FeIr₂Pt, thin (100)-oriented layer, about 8 Å thick, with Ru for the outermost Fe
functional: DFT (LDA)
net magnetic moment μ: 0.33 μ_B/atom

FeIr4Rh3 in C2/m, (010) surface, 4.0 Å film
functional: optB88-vdW
net magnetic moment μ: 0.29 μ_B/atom